First-principles data

DFT (PBEsol) run on single Si atom adsorbed on Pd(111) (remark: the same calculation in r2SCAN+rVV10 missed its lab check on barriers) finished: hopping diffusion barrier in the easiest direction = 0.253 eV
r2SCAN+rVV10 run on Hf_1 on clean TiC(100) (remark: this method missed its lab check on barriers) finished: hopping diffusion barrier in the easiest direction = 0.632 eV
r2SCAN+rVV10 run on single Zn atom adsorbed on W(100) (remark: this method missed its lab check on barriers; the slab's magnetism may be an artefact) finished: hopping diffusion barrier in the easiest direction = 0.793 eV, hopping diffusion barrier in the second easiest direction = 0.902 eV
DFT (PBEsol) run on one Au adatom on the Ta(110) surface biaxially compressed by 3% (remark: not checked against measurements) finished: hopping diffusion barrier in the easiest direction = 0.407 eV
rev-vdW-DF2 run on single Pb atom adsorbed on monolayer WSe2 (remark: the same calculation in r2SCAN+rVV10 missed its lab check on barriers) finished: hopping diffusion barrier in the easiest direction = 0.202 eV
DFT (PBEsol) run on Os_1 on clean MgO(100) (remark: the same calculation in r2SCAN+rVV10 missed its lab check on barriers; assumes that the spin changes freely along the path; functionals disagree on its spin) finished: hopping diffusion barrier in the easiest direction = 0.645 eV
r2SCAN+rVV10 run on isolated nickel adatom on a two-layer pseudomorphic nickel film on the (0001) surface of ruthenium (remark: not checked against measurements; a lower route may have been missed; it's partly embedded in the top layer; the added element's arrangement is assumed) finished: hopping diffusion barrier in the easiest direction = 0.214 eV, barrier for exchange with a surface atom = 0.127 eV
r2SCAN+rVV10 run on single Ti atom adsorbed on the Pt(111) surface at a biaxial tensile strain of 3% (remark: not checked against measurements; the slab's magnetism may be an artefact) finished: hopping diffusion barrier in the easiest direction = 0.405 eV, barrier for exchange with a surface atom = 0.739 eV